First-principles data

Formula	System	Theory	Remark	Result
near-interface O vacancy with 2 N substituting for 2 adjacent O in model 2 of a-SiO₂ on a-InGaZnO₄	3.2 Å into the amorphous InGaZnO4 from interface 1	HSE06	one site in one model; a metastable level; the glass itself may hold the carrier; the defect moves or rebonds away from this site; includes a wider rearrangement of the stack; this method missed its lab check	+3/+2 CTL referenced to the VBM of amorphous InGaZnO₄ 2.43 eV
an O vacancy with 2 N in place of 2 O beside it near the interface of amorphous Al2O3 on amorphous InGaZnO4	0.6 Å into the amorphous Al2O3 from interface 1	HISS	one site in one model; a nearby site is lower; a lower state of another sort isn't counted; the defect moves or rebonds away from this site; includes a wider rearrangement of the stack; the same calculation in HSE06 missed its lab check	+4/+1 CTL referenced to the VBM of amorphous InGaZnO₄ 2.21 eV; +4/0 CTL referenced to the VBM of amorphous InGaZnO₄ 2.26 eV